Computed values

We ran r²SCAN on Ir-193 Mossbauer data on Cr1 Ir2 Ti3 in Cmmm and found that its Ir quadrupole splitting is 2.19 mm/s, its V<sub>zz</sub>(Ir) is 14.2 ×10²¹ V/m² and its η<sub>Q</sub>(Ir) is 0.08.
We ran r2SCAN+rVV10 on Au-197 Mossbauer data on Au2 Ni1 Sb6 in P-31m and found that its Au quadrupole splitting is -0.41 mm/s, its V<sub>zz</sub>(Au) is -3.90 ×10²¹ V/m² and its η<sub>Q</sub>(Au) is 0.00.
We ran r²SCAN on Ir-193 Mossbauer data on Al2 Ir2 Pd1 Zn1 Zr3 in Amm2 and found that its Ir quadrupole splitting is 6.51 mm/s, its V<sub>zz</sub>(Ir) is 42.1 ×10²¹ V/m² and its η<sub>Q</sub>(Ir) is 0.14.
We ran r²SCAN on Au-197 Mossbauer data on Au2 Ni2 Y5 in Cmce and found that its Au quadrupole splitting is -2.87 mm/s, its V<sub>zz</sub>(Au) is -26.8 ×10²¹ V/m² and its η<sub>Q</sub>(Au) is 0.25.
We ran r²SCAN on the 193Ir Mössbauer spectrum of CaGaIrO6 in P-31c and found that its Ir quadrupole splitting is 1.48 mm/s, its V<sub>zz</sub>(Ir) is 9.17 ×10²¹ V/m² and its η<sub>Q</sub>(Ir) is 0.55.
We ran r²SCAN on Au-197 Mossbauer data on Au2 Ca1 Zn10 in Fmmm and found that its Au quadrupole splitting is -1.48 mm/s, its V<sub>zz</sub>(Au) is -13.9 ×10²¹ V/m² and its η<sub>Q</sub>(Au) is 0.13.
When the 197Au Mössbauer spectrum of Y4AuGa3 in Pmm2 is calculated with r²SCAN, the Au quadrupole splitting is -2.30 mm/s, the V<sub>zz</sub>(Au) is -19.6 ×10²¹ V/m² and the η<sub>Q</sub>(Au) is 0.83.
When the 193Ir Mössbauer spectrum of Mg8IrPt2 in C2/m is calculated with r²SCAN, the Ir quadrupole splitting is -1.41 mm/s, the V<sub>zz</sub>(Ir) is -9.12 ×10²¹ V/m² and the η<sub>Q</sub>(Ir) is 0.11.
When the 193Ir Mössbauer spectrum of Sr4IrBi in C2/c is calculated with r²SCAN, the Ir quadrupole splitting is -3.19 mm/s, the V<sub>zz</sub>(Ir) is -19.7 ×10²¹ V/m² and the η<sub>Q</sub>(Ir) is 0.54.
We ran r²SCAN on Au-197 Mossbauer data on Au1 Cu1 Ni1 in C2/m and found that its Au quadrupole splitting is 0.93 mm/s, its V<sub>zz</sub>(Au) is 8.74 ×10²¹ V/m² and its η<sub>Q</sub>(Au) is 0.12.
When Ir-193 Mossbauer data on calcium iridate in R-3 is calculated with r²SCAN, the Ir quadrupole splitting is -1.33 mm/s, the V<sub>zz</sub>(Ir) is -8.62 ×10²¹ V/m² and the η<sub>Q</sub>(Ir) is 0.00.
When Au-197 Mossbauer data on Ag1 Au1 Sb4 in P2<sub>1</sub>/c is calculated with r2SCAN+rVV10, the Au quadrupole splitting is -0.20 mm/s, the V<sub>zz</sub>(Au) is -1.77 ×10²¹ V/m² and the η<sub>Q</sub>(Au) is 0.56.